Calculated properties

crystal; symmetry; system; functional; remark; result; experimental value
diamond cubic Si; Fd-3m, #227; B_{i} center, net spin 0 μB at charge +1 and 1 μB at charge 0; HISS; "one charge is never the lowest (negative U); such values missed their lab check"; "lattice relaxation energy in charge state +1, starting from the relaxed structure of charge state 0 0.74 eV; HR factor, q = +1, starting at the q = 0 geometry 26; ħω_eff, charge state q = +1, along the +1/0 configuration coordinate 28 meV; ħω_eff, charge state q = 0, along the +1/0 configuration coordinate 23 meV; PL band width W(0 K) for hole capture by the 0 state 0.17 eV"; -
gas-phase dissociative ionization e⁻ + InMe2(dmp) → InMe2⁺ + dmp + 2 e⁻; -; dmp: 3-dimethylaminopropyl; ωB97M-V//ωB97X-D3(BJ); not checked against measurements; thermochemical threshold at 0 K 9.10 eV; -
isolated neutral Na–Sr atom pair; -; lowest electronic state found, relative to the separate atoms; scalar-relativistic ωB97M-V; not checked against measurements; "interaction energy at a separation of 1.1 Å 59.35 eV; interaction energy at a separation of 1.2 Å 42.44 eV; interaction energy at a separation of 1.3 Å 30.46 eV; interaction energy at a separation of 1.4 Å 21.80 eV; interaction energy at a separation of 1.5 Å 15.78 eV; interaction energy at a separation of 1.6 Å 11.62 eV"; -
pristine Cu(111); -; "reaction Ru(EtCp)2 → C14H17Ru* + H* (by C-H scission; Ru(EtCp)2 = bis(ethylcyclopentadienyl)ruthenium) at a full inhibitor layer of pyridine (bound by pyridine → C5H4N* + ½ H2; 4.7 per nm²), 1.48 nm² cell, gas at 10 Pa"; transition-state theory on optB88-vdW//r2SCAN+rVV10; "not checked against measurements; assumes that the H is carried off; the inhibitors move aside, over an unknown barrier; with estimated vibrations"; "log10(net TOF / s⁻¹) at 150 °C, without competing reactions -22.3; log10(net TOF / s⁻¹) at 250 °C, without competing reactions -18.2; log10(net TOF / s⁻¹) at 350 °C, without competing reactions -15.3"; -
gas-phase dissociative electron attachment e⁻ + YCl2(NHMe) → YCl2⁻ + NHMe; -; -; PBE0-D3(BJ)//ωB97X-D3(BJ); not checked against measurements; thermochemical threshold at 0 K 2.52 eV; -
V2N; P-31m, #162; -; RPBE on r2SCAN geometries; -; ΔHf -0.85 eV atom⁻¹; formation enthalpy = -0.9138 eV/atom (298 K)
β-Si3N4(0001) with 6.0 × 10¹⁴ cm⁻² OH and 6.0 × 10¹⁴ cm⁻² NH; -; reaction O-H* + Hf(NMe2)4 → O-Hf(NMe2)3* + HNMe2 (Hf(NMe2)4 = tetrakis(dimethylamido)hafnium), 1.50 nm² cell; optB88-vdW//r2SCAN+rVV10; "r2SCAN+rVV10 missed its lab check on barriers; a lower path may exist; the slab has a lower form"; "activation barrier from the adsorbed state 0.05 eV; ΔETS (vs. separated reactants) -1.14 eV"; -
H-terminated Si0.5Ge0.5(100)-(2×1) (one H per dimer atom); -; "band of the Ge-H stretch of GeH bonded to three Si (mixed with the Ge-H stretch of GeH bonded to Ge and two Si; one mode per cell), 1.2 nm² cell"; r2SCAN+rVV10; one random arrangement of the alloy; "average interatomic distance in the bonds that stretch 1.539 angstrom; Cartesian harmonic force constant k coupling the two atoms along their bond 15.0 eV/Å²; contribution of the assigned motion to the band 72 %"; -
pristine W(110); -; "reaction AlMe3 → C3H8Al* + H* (by C-H scission; AlMe3 = trimethylaluminium) at a full inhibitor layer of acetic acid (bound by AcOH → C2H3O2* + ½ H2; 7.4 per nm²), 1.48 nm² cell, gas at 10 Pa"; transition-state theory on optB88-vdW//r2SCAN+rVV10; "not checked against measurements; the inhibitors move aside, over an unknown barrier; with estimated vibrations"; log10 of the rate constant from the adsorbed state in s⁻¹ at 250 °C -23.8; -
CH3CH(CH3)O surface species on an Al3Ti(110) slab with aluminum termination; -; -; r2SCAN+rVV10//rev-vdW-DF2; the same calculation in rev-vdW-DF2 missed its lab check; E_form (ref. CH4(g), H2O(g), H2(g)) 0.76 eV; -
amorphous InGaZnO4 with a low mass density of 4.75 g cm⁻³; -; "O atom (bonded to 1 In and 2 Ga; 3.24 Å from the defect) at an O vacancy (charge 0; the missing O was bonded to 1 In and 1 Ga; nearest metals In at 1.6 Å, Ga at 1.6 Å, In at 3.2 Å, Zn at 3.6 Å and Ga at 3.8 Å)"; r2SCAN; "such values missed their lab check; a learned potential made the glass"; "C_Q (e²qQ/h) of ¹⁷O 5.32 MHz; electric-field-gradient (EFG) asymmetry η 0.20"; -
bare CoSi2(111), ending in a Si-Co-Si trilayer; -; "C atom (bonded to 3 H and N; one of 4 alike) of intact adsorbed Hf(NEtMe)4, coverage 0.91 per nm²"; RPBE ΔSCF on r2SCAN+rVV10 geometries; not checked against measurements; core-level C 1s binding-energy shift (relative to C bonded to 3 H and N in gaseous Hf(NEtMe)4, after adding the adsorbate-free surface's work function) -0.22 eV; -